V2Te2O7F2 in P-1 by r2SCAN+U+rVV10 → field gradient Vzz (V) 3.92 ×10²¹ V/m², field gradient's asymmetry (V) 0.37, quadrupole coupling size (V) 4.92 MHz, highest NQR line (V) 1.04 MHz, field gradient Vzz (Te) -48.5 ×10²¹ V/m², field gradient's asymmetry (Te) 0.33
AgAlCsF6 in Pnma by r2SCAN → field gradient Vzz (Cs) -4.06 ×10²¹ V/m², field gradient's asymmetry (Cs) 0.03, quadrupole coupling size (Cs) 0.337 MHz, highest NQR line (Cs) 0.072 MHz, field gradient Vzz (Ag) 24.8 ×10²¹ V/m², field gradient's asymmetry (Ag) 0.07
In3Ti4 in P6/mmm by r2SCAN → field gradient Vzz (In) -11.9 ×10²¹ V/m², field gradient's asymmetry (In) 0.47, quadrupole coupling size (In) 222 MHz, highest NQR line (In) 36.3 MHz
KNaSmTaO5 in P4/nmm by r2SCAN → field gradient Vzz (K) 2.07 ×10²¹ V/m², field gradient's asymmetry (K) 0.00, quadrupole coupling size (K) 3.02 MHz, highest NQR line (K) 1.51 MHz, field gradient Vzz (Na) 0.72 ×10²¹ V/m², field gradient's asymmetry (Na) 0.00
CaMgAg2Ga2 in P-3m1 by r2SCAN → field gradient Vzz (Ca) -0.95 ×10²¹ V/m², field gradient's asymmetry (Ca) 0.00, quadrupole coupling size (Ca) 0.936 MHz, highest NQR line (Ca) 0.201 MHz, field gradient Vzz (Mg) 0.54 ×10²¹ V/m², field gradient's asymmetry (Mg) 0.00
FrK(ClO4)2 in R-3m by r2SCAN → field gradient Vzz (Cl) -0.131 ×10²¹ V/m², field gradient's asymmetry (Cl) 0.00, quadrupole coupling size (Cl) 0.260 MHz, highest NQR line (Cl) 0.130 MHz
La2PdCuZn4 in Amm2 by r2SCAN → field gradient Vzz (Pd) 19.1 ×10²¹ V/m², field gradient's asymmetry (Pd) 0.06, quadrupole coupling size (Pd) 305 MHz, highest NQR line (Pd) 91.4 MHz, field gradient Vzz (Cu) 7.66 ×10²¹ V/m², field gradient's asymmetry (Cu) 0.07
ZnWO4 in P21/c by r2SCAN → field gradient Vzz (Zn) -5.00 ×10²¹ V/m², field gradient's asymmetry (Zn) 0.78, quadrupole coupling size (Zn) 14.7 MHz, highest NQR line (Zn) 4.05 MHz, field gradient Vzz (W) -44.0 ×10²¹ V/m², field gradient's asymmetry (W) 0.36